Calculated properties

r²SCAN+rVV10 gives Er-doped tetragonal (P42/nmc) HfO₂ with Er on 6.25% of cation sites and compensating vacancies on 1.56% of O sites (0% biaxial strain relative to the polar phase's (001) plane, lowest-energy orientation for this phase, one Hf₃₀Er₂O₆₃ SQS cell) (remark: the tetragonal cell is distorted, and is tetragonal only on average) a Born effective charge Z* of Er (average) of 3.94 e, a Born effective charge Z* of Hf (average) of 5.20 e and a Born effective charge Z* of O (average) of -2.60 e. r²SCAN+rVV10 predicts that polar Pca2₁ Hf₀.₅Zr₀.₅O₂ containing Er on 6.25% of cation sites together with compensating O-site vacancies on 1.56% of O sites ((111)-oriented film at 0% biaxial strain, single Hf₁₅Zr₁₅Er₂O₆₃ special quasirandom structure) has a Born effective charge Z* of Er (average) of 3.92 e, a Born effective charge Z* of Hf (average) of 5.22 e, a Born effective charge Z* of Zr (average) of 5.30 e and a Born effective charge Z* of O (average) of -2.63 e.